First-principles data

## SiO2(101) surface (α-cristobalite) bearing 4.9 OH/nm² as single silanols, reaction O-SbCl2* + Te(SiMe3)2 → O-SbCl(Te(SiMe3))* + SiMe3Cl (ligand swap with a co-reactant; following O-H* + SbCl3 → O-SbCl2* + HCl; the grafted Sb is bonded to one O of the surface), 1.63 nm² surface cell
HSE06-D3(BJ)//r2SCAN+rVV10 results
remark: not checked against measurements
precursor-state adsorption energy before reaction (negative = bound): -1.20 eV
E_rxn (separated products vs. separated reactants): -0.59 eV
reaction energy ΔE, separated reactants → separated products, at the most favorable site found: -0.89 eV
energy of the adsorbed products relative to the separated reactants, before desorption: -1.43 eV
product desorption energy: 0.85 eV

## hydrogen-passivated Ge(100)-2×1 surface with one hydrogen atom on each dimer atom, etch step (*Ge)2(*GeH)GeH + Br(g) → (*Ge)2(*GeH)Ge• + HBr(g) (Br• taking H), 1.28 nm² surface cell
r2SCAN+rVV10 results
remark: not checked against measurements; a state is metallic, and so sensitive to the k-mesh; the gas has taken charge in one state, which semilocal DFT tends to put too low; without the halogen atom's spin-orbit coupling
adsorption energy of the pre-reaction complex (negative if exothermic): -1.36 eV

## anatase TiO2(001) without adsorbates, etch step *TiBr3 + HBr(g) → *TiBr3-Br + H (on 1 O), where Br is shared with Ti (HBr splitting its H-Br bond; once the site has reacted with 3 HBr), 1.28 nm² surface cell
ωB97M-V//r2SCAN+rVV10 results
remark: not checked against measurements; the surface is metastable, as it has a lower form
adsorption energy of the unreacted molecule (negative = exothermic): -0.60 eV

## hydrogen-passivated Si(100)-2×1 surface with one H bonded to each dimer Si atom, reaction Si-H* + Ge(NMe2)4 → Si-Ge(NMe2)3* + HNMe2 (ligand exchange on a hydrogen-ended surface), 1.18 nm² supercell
HSE06-D3(BJ)//r2SCAN+rVV10 with a ωB97M-V cluster correction results
remark: not checked against measurements
energy of adsorption of the unreacted species (exothermic taken as negative): -0.73 eV
energy of reaction ΔEr (reactants and products both separated): -0.75 eV
reaction energy ΔEr before product desorption, referenced to the separated reactants: -1.10 eV
gaseous product desorption energy: 0.35 eV

## unmodified α-Al2O3(0001) surface, etch step CH3Cl(g) → CH3 (on 1 O) + Cl (on 1 Al), with the surface's O-Al and O-Al formed (CH3Cl breaking its C-Cl bond), 1.37 nm² surface cell
HSE06-D3(BJ)//r2SCAN+rVV10 results
remark: not checked against measurements
adsorption energy of the unreacted molecule (negative = exothermic): -1.00 eV
reaction energy relative to the separated reactants: -1.93 eV

## 4H-SiC(000-1):F (1 F per top C), etch step (*Si)3CF + HF(g) → (*Si)2CHF + *SiF (HF breaking the C-Si back bond), 0.98 nm² surface cell
r2SCAN+rVV10 results
remark: not checked against measurements; on the hexagonally stacked one of this polytype's two terraces
adsorption energy of the pre-reaction complex (negative if exothermic): -0.11 eV

## bare rutile SnO2(110), etch step PF3(g) → F (on 1 Sn) + PF2 (on 1 O and 1 Sn) (PF3 breaking its P-F bond), 1.29 nm² cell
rev-vdW-DF2//r2SCAN+rVV10 results
remark: not checked against measurements; sensitive to the slab's thickness
adsorption energy of the pre-reaction complex (negative if exothermic): -0.63 eV
product energy relative to the separated reactants: -1.68 eV

## bare (110)-oriented GaSb substrate, etch step *SbH + HCl(g) → Cl (on 1 Ga) + *SbH-H (HCl splitting its H-Cl bond; once the site has reacted with 1 HCl), 1.58 nm² surface cell
HSE06-D3(BJ)//r2SCAN+rVV10 results
remark: not checked against measurements
adsorption energy of the pre-reaction complex (negative if exothermic): -0.66 eV
product energy relative to the separated reactants: -0.46 eV

## clean AlAs(110) slab, reaction Si2H6(g) → SiH3* + SiH3* (dissociative adsorption; SiH3 goes to the Al atom and SiH3 to the As atom) at two bonded surface atoms (bare Al and bare As), 1.36 nm² supercell
r2SCAN+rVV10 results
remark: not checked against measurements
energy of adsorption of the unreacted species (exothermic taken as negative): -0.78 eV
reaction energy ΔE (separated reactants → product): -0.98 eV

## diamond (110) face with all other surface sites capped by H atoms, reaction H(g) + SiH3* → SiH2* + H2(g) (abstraction by a radical) at a surface C atom, neighbouring C atom carrying H, lateral cell area 1.07 nm²
r2SCAN+rVV10 results
remark: not checked against measurements
precursor-state adsorption energy before reaction (negative = bound): -0.07 eV
E_rxn (separated products vs. separated reactants): -0.91 eV
energy of the adsorbed products relative to the separated reactants, before desorption: -0.96 eV
product desorption energy: 0.05 eV

## LaF3(0001), ligand transfer F* + SiFCl3 → Cl* + SiF2Cl2, which hands Cl to a top La atom (originally bonded to 9 F), 1.33 nm² cell
r2SCAN+rVV10 results
remark: not checked against measurements; other bonds change too
adsorption energy of the unreacted molecule (negative = exothermic): -0.78 eV
reaction energy at infinite separation of both reactants and products: -0.71 eV
ΔE from separated reactants to adsorbed products, prior to desorption: -1.19 eV
E_des of the gaseous product: 0.48 eV

## clean w-ZnO(10-10), reaction MeOH → OMe* + H* (dissociative adsorption), 1.34 nm² surface cell
r2SCAN+rVV10 results
remark: not checked against measurements
precursor-state adsorption energy before reaction (negative = bound): -1.43 eV
reaction energy from separated reactants to product: -1.03 eV
energy of reaction from isolated reactants to product, at the best site identified: -1.31 eV